| Compound | Symmetry | System | Method | Theoretical band gap [eV] |
|---|---|---|---|---|
| Bi₂O₉Si₃ | P6₃/m | at 8 GPa | evGW0@PBEsol | 5.6 |